ωB97X-D3(BJ) predicts that the transition state for the gas-phase ligand-exchange reaction TaHF$_{4}$ + SiH$_{4}$ → TaH$_{2}$F$_{3}$ + SiH$_{3}$F (singlet path) has a Si-F distance (forming bond) of 1.84 Å and a Si-F Mayer bond order (forming bond) of 0.55.
ωB97X-D3(BJ) predicts that the reactant-side complex (gas-phase ligand exchange, InF3 + SiCl4 → InClF2 + SiCl3F) (singlet) has a Si-F distance (bond that the reaction forms) of 3.37 Å and a Si-F Mayer bond order (bond that the reaction forms) of 0.02.